First-principles data

When the reaction Ta(NtBu)(NMe2)3 → Ta(NtBu)(NMe2)2* + NMe2* (Ta(NtBu)(NMe2)3 = (tert-butylimido)tris(dimethylamido)tantalum) at a full inhibitor layer of aniline (bound by aniline → C6H6N* + ½ H2; 2.0 per nm²) on clean W(110) surface (1.48 nm² surface unit cell, gas-phase pressure of 10 Pa) is calculated with transition-state theory on rev-vdW-DF2//r2SCAN+rVV10 (remark: not checked against measurements; the product can fall back, so it assumes a further step that takes 1 s; with estimated vibrations), the log10 of the net rate per site in s⁻¹ at 150 °C, ignoring competing reactions is -6.2, the log10 of the net rate per site in s⁻¹ at 250 °C, ignoring competing reactions is -8.7 and the log10 of the net rate per site in s⁻¹ at 350 °C, ignoring competing reactions is -10.3.
When the reaction HBpin → C6H12BO2* + H* (by C-H scission; HBpin = pinacolborane) on bare Ru(0001) (1.01 nm² cell, gas at 10 Pa) is calculated with transition-state theory on r2SCAN+rVV10 (remark: this method missed its lab check on sticking probabilities; other bonds change too; with estimated vibrations), the log10 of the net rate per site in s⁻¹ at 150 °C, ignoring competing reactions is 4.4, the log10 of the net rate per site in s⁻¹ at 250 °C, ignoring competing reactions is 4.3, the log10 of the net rate per site in s⁻¹ at 350 °C, ignoring competing reactions is 4.3 and the log10 of the net rate per site in s⁻¹ at 450 °C, ignoring competing reactions is 4.2.
When the reaction CH3O3S* + H2O → MeSO3H + OH* at a full inhibitor layer of methanesulfonic acid (bound by MeSO3H → CH3SO3* + ½ H2; 5.4 per nm²) on clean Cu(111) surface (1.48 nm² surface unit cell, gas-phase pressure of 10 Pa) is calculated with transition-state theory on optB88-vdW//r2SCAN+rVV10 (remark: r2SCAN+rVV10 missed its lab check on layers' densities and losses; includes a rearrangement of the surface; other bonds change too; the loss may only thin the layer), the log10 of the net rate per site in s⁻¹ at 150 °C, ignoring competing reactions is -4.5, the log10 of the net rate per site in s⁻¹ at 250 °C, ignoring competing reactions is -2.6, the log10 of the net rate per site in s⁻¹ at 350 °C, ignoring competing reactions is -1.5 and the log10 of the net rate per site in s⁻¹ at 450 °C, ignoring competing reactions is -0.9.
When the reaction PH3 → PH2* + H* (opening one of the surface's Si-O bonds) on a-SiO2 in the dried state (surface concentration of free OH: 1.4/nm²) with Si sites that are strained and exposed (1.45 nm² surface unit cell, gas-phase pressure of 10 Pa) is calculated with transition-state theory on HSE06-D3(BJ)//r2SCAN+rVV10 (remark: r2SCAN+rVV10 missed its lab check on sticking probabilities; one patch of a glass that a learned potential made; the product can fall back, so it assumes a further step that takes 1 s; the slab has a lower form; with estimated vibrations), the log10 of the net rate per site in s⁻¹ at 150 °C, ignoring competing reactions is -3.8, the log10 of the net rate per site in s⁻¹ at 250 °C, ignoring competing reactions is -5.2, the log10 of the net rate per site in s⁻¹ at 350 °C, ignoring competing reactions is -6.1 and the log10 of the net rate per site in s⁻¹ at 450 °C, ignoring competing reactions is -6.8.
We ran transition-state theory on r2SCAN+rVV10 on the reaction MoOCl4 → MoOCl3* + Cl* at a full inhibitor layer of trimethoxy(propyl)silane (bound by Si(nPr)(OMe)3 → SiC5H13O2* + CH2O* + ½ H2; 2.0 per nm²), less one molecule per cell, on bare Mo(110) (1.54 nm² cell, gas at 10 Pa) (remark: not checked against measurements; an upper limit; with estimated vibrations) and found that its log10 of the net rate per site in s⁻¹ at 250 °C, ignoring competing reactions is 4.2, its log10 of the net rate per site in s⁻¹ at 400 °C, ignoring competing reactions is 4.1 and its log10 of the net rate per site in s⁻¹ at 550 °C, ignoring competing reactions is 4.1.
When the reaction C5H13O2Si* + H2 → C5H14O2Si + H* at a full inhibitor layer of trimethoxy(propyl)silane (bound by Si(nPr)(OMe)3 + H* → SiC5H13O2* + CH4O; 1.6 per nm²) on amorphous Ta2O5 with 4.7 OH/nm² (1.27 nm² surface unit cell, gas-phase pressure of 10 Pa) is calculated with transition-state theory on HSE06-D3(BJ)//r2SCAN+rVV10 (remark: r2SCAN+rVV10 missed its lab check on layers' densities and losses; one patch of a glass that a learned potential made; the loss may only thin the layer; the slab has a lower form), the log10 of the net rate per site in s⁻¹ at 150 °C, ignoring competing reactions is -24.6, the log10 of the net rate per site in s⁻¹ at 250 °C, ignoring competing reactions is -19.4, the log10 of the net rate per site in s⁻¹ at 350 °C, ignoring competing reactions is -15.8 and the log10 of the net rate per site in s⁻¹ at 450 °C, ignoring competing reactions is -13.3.
We ran transition-state theory on HSE06-D3(BJ)//r2SCAN+rVV10 on the reaction O-[C3H9Si]* + Hf(NMe2)4 → O-Hf(NMe2)3* + [C3H9Si]NMe2 (Hf(NMe2)4 = tetrakis(dimethylamido)hafnium) at a full inhibitor layer of (dimethylamino)trimethylsilane (bound by SiMe3(NMe2) + H* → SiC3H9* + C2H7N; 3.4 per nm²), less one molecule per cell, on amorphous TiO2 with 4.1 OH/nm² (1.46 nm² surface unit cell, gas-phase pressure of 10 Pa) (remark: not checked against measurements; an unconfirmed saddle; one patch of a glass that a learned potential made; with estimated vibrations) and found that its log10 of the net rate per site in s⁻¹ at 150 °C, ignoring competing reactions is -20.7, its log10 of the net rate per site in s⁻¹ at 250 °C, ignoring competing reactions is -18.0 and its log10 of the net rate per site in s⁻¹ at 350 °C, ignoring competing reactions is -16.0.
When the reaction [C6H5N]H* + Mo(NtBu)2(NMe2)2 → [C6H5N]Mo(NtBu)2(NMe2)* + HNMe2 (Mo(NtBu)2(NMe2)2 = bis(tert-butylimido)bis(dimethylamido)molybdenum) at a full inhibitor layer of aniline (bound by aniline + OH* → C6H6N* + H2O; 4.5 per nm²), less one molecule per cell, on amorphous Al2O3 with 7.2 OH per nm² (1.11 nm² cell, gas at 10 Pa) is calculated with transition-state theory on HSE06-D3(BJ)//r2SCAN+rVV10 (remark: not checked against measurements; crowded by its periodic images; one patch of a glass that a learned potential made; the slab has a lower form; with estimated vibrations), the log10 of the net rate per site in s⁻¹ at 150 °C, ignoring competing reactions is -28.9, the log10 of the net rate per site in s⁻¹ at 250 °C, ignoring competing reactions is -24.5 and the log10 of the net rate per site in s⁻¹ at 350 °C, ignoring competing reactions is -21.4.